Calculated properties

* Be$_3$SiB$_2$ (Ia-3): r2SCAN meta-GGA cell volume per atom 9 Å³/atom
* Ti2GeO5 (Imma): PET-MAD, harmonic, on a structure that the potential relaxed and DFT didn't frequency of the softest zone-centre optic mode with a machine-learning interatomic potential (negative when imaginary) 14 cm-1, highest zone-centre mode wavenumber from an ML force field neglecting LO/TO splitting 766 cm-1, lowest vibrational wavenumber among modes that double the unit cell (machine-learned force field, negative when imaginary) 7 cm-1, most negative phonon frequency (MLIP, 0 if no imaginary modes) 0 cm-1, phonon ω$_{max}$ (MLIP) 796 cm-1, average vibrational frequency calculated with a machine-learned force field 369 cm-1
* BiGa$_2$BaAs (P2$_1$/m): r2SCAN+rVV10 D$_{calc}$ 6.40 g/cm^3, energy above the convex hull of competing phases 87 meV atom⁻¹, E$_{coh}$ 3.37 eV/atom, total density of states (TDOS) at E$_F$ 0.01 per eV per atom
* TiMo6Se8 (P-1): r2SCAN+rVV10 D$_{calc}$ 6.82 g/cm^3, energy above the convex hull of competing phases -2 meV atom⁻¹, E$_{coh}$ 4.89 eV/atom
* PdC (P3): r2SCAN+rVV10 cell volume per atom 12 Å³/atom
* NbScO$_4$ (I4$_1$md): r2SCAN meta-GGA cell volume per atom 12 Å³/atom
* TiAlScO$_5$ (Pnma): r2SCAN meta-GGA cell volume per atom 11 Å³/atom
* Pd$_4$Ni$_2$Sc (Cmmm): DFT (PBEsol) (remark: the magnetic order is undecided) largest site-resolved magnetic moment 0.73 Bohr magnetons, magnetization 0.19 T, unsigned degree of spin polarisation at E$_F$ 59 %, energy of the lowest non-ferromagnetic order relative to the ferromagnetic state 0.0 meV per magnetic atom
* KNa2ScAl2V8Si14O46 (P1, No. 1): r2SCAN+U+rVV10 cell volume per atom 17 Å³/atom
* RhLaB (Cmmm): r2SCAN meta-GGA D$_{calc}$ 7.85 g/cm^3, energy above the convex hull of competing phases 44 meV atom⁻¹, total density of states (TDOS) at E$_F$ 0.26 per eV per atom
* CaIrO3-type MgGeO$_3$: r2SCAN meta-GGA magnetic moment 0.0 Bohr magnetons per atom
* YSbO4 (P2/c): r2SCAN meta-GGA calculated bandgap energy 3.3 eV